Computed values

At the TASK on r2SCAN geometries level, 3C-SiC (F-43m) with Al on 3.12% of the Si sites (1.5×10²¹ cm⁻³) (periodic array of neutral dopants, at the undoped r2SCAN lattice, no spin-orbit coupling) (remark: not checked against measurements) shows a free-hole-to-acceptor ratio p/N<sub>A</sub> of 1.
At the TASK on r2SCAN geometries level, 3C-SiC (F-43m) with In on 6.25% of the Si sites (3.0×10²¹ cm⁻³) (periodic array of neutral dopants, at the undoped r2SCAN lattice, no spin-orbit coupling) (remark: not checked against measurements; one dopant per cell can't show mixed charge states) shows a free-hole-to-acceptor ratio p/N<sub>A</sub> of 1.
At the r2SCAN meta-GGA level, SiGe (space group F-43m) doped with 7.3×10²⁰ cm⁻³ Ga occupying 3.12% of the Si sublattice (periodically doped ordered alloy, neutral impurities, r2SCAN cell parameters from before doping, excluding SOC) (remark: not checked against measurements) shows a free-hole-to-acceptor ratio p/N<sub>A</sub> of 1.
At the TASK on r2SCAN geometries level, InAs (space group F-43m) doped with 6.6×10²⁰ cm⁻³ Mg occupying 3.7% of the In sublattice (neutral dopant repeated periodically, cell clamped at the dopant-free r2SCAN+rVV10 lattice, SO coupling ignored) (remark: not checked against measurements) shows a free-hole-to-acceptor ratio p/N<sub>A</sub> of 1.
At the TASK on r2SCAN geometries level, Mg-doped InAs (F-43m, 6.25% of In sites substituted, 1.1×10²¹ cm⁻³) (neutral dopant repeated periodically, cell clamped at the dopant-free r2SCAN+rVV10 lattice, SO coupling ignored) (remark: not checked against measurements) shows a free-hole-to-acceptor ratio p/N<sub>A</sub> of 1.
According to r2SCAN meta-GGA, germanium (space group Fd-3m) substitutionally doped with indium to 3.4×10²⁰ atoms/cm³ (0.781 atomic percent) (neutral dopants arranged periodically, fixed undoped r2SCAN cell, without spin-orbit interaction, E<sub>c</sub> evaluated at L) (remark: not checked against measurements) has a free-hole-to-acceptor ratio p/N<sub>A</sub> of 1.
At the HSE06 on r2SCAN geometries level, Cd-doped GaAs (F-43m, 6.25% of Ga sites substituted, 1.4×10²¹ cm⁻³) (periodic dopants in charge state q = 0, undoped lattice parameters from r2SCAN, w/o SOC) (remark: not checked against measurements) shows a free-hole-to-acceptor ratio p/N<sub>A</sub> of 1 and a calculated undoped host band gap of 1.300 eV.
According to r2SCAN on r2SCAN+rVV10 geometries, 2H-stacked MoSe<sub>2</sub> (P63/mmc) in which vanadium substitutes for 3.12% of the molybdenum atoms (impurity density 5.0×10²⁰ cm⁻³) (bulk layered structure, periodically repeated neutral impurities, r2SCAN+rVV10 lattice of the pure host, spin-orbit coupling not included) (remark: not checked against measurements) has a free-hole-to-acceptor ratio p/N<sub>A</sub> of 1.